{"compound": "orthorhombic Fr6Rb2Cu5Ag3", "space_group": "Fmmm, no. 69", "method": "BEEF-vdW", "remark": "doubtful: it includes the strain energy of another functional's geometry", "mixing enthalpy with respect to Pmmm Fr3RbAg4 and Pmmm Fr3RbCu4 [meV per atom]": 1.425}
{"compound": "orthorhombic Fr3RbCuAg3", "space_group": "Fmmm, no. 69", "method": "HSE06 hybrid DFT", "mixing enthalpy with respect to Pmmm Fr3RbAg4 and Pmmm Fr3RbCu4 [meV per atom]": 1.587}
{"compound": "Fr3RbCu3Ag", "space_group": "Fmmm", "method": "r2SCAN meta-GGA", "mixing enthalpy with respect to Pmmm Fr3RbAg4 and Pmmm Fr3RbCu4 [meV per atom]": 1.603}